First-principles data

1. free-standing (100) slab of polar orthorhombic (Pca21) ZrO2 with 6 cation layers, clean 1×2 slab, polar direction c, 1 V_O and 1 substitutional Mg on Zr sites per 51 Å² cell, dopants in cation layer 1 (surface): one-shot HSE06 on r²SCAN+rVV10 orbitals and geometries (remark: the same calculation in r2SCAN+rVV10 missed its lab check; the doped film is only metastable; the doped film is only metastable with the dopants in the middle; includes a rearrangement of a face with the dopants in the middle) E_seg (vs. film center, < 0 favorable) -1.268 eV per Mg